Simulation summary

With HSE06 hybrid DFT, we obtain for Rb_Ag× in Ag2RbCs3P2 in Pm (32-atom simulation cell) a calculated largest energy gap near the Fermi level of 1.388 eV and a calculated electronic gap between occupied and empty levels of 1.388 eV.